Calculated properties

4H-silicon carbide, Sb on the Si site (site 2 of 2), +1.2% biaxial strain in the (0001) plane, 1/16 doping
functional: PBE
cell parameter a: 3.131 angstrom
lattice constant c: 10.23 angstrom
average distance from the dopant site to its 4 nearest neighbors: 2.074 angstrom
change in cell volume per atom: 0.979 %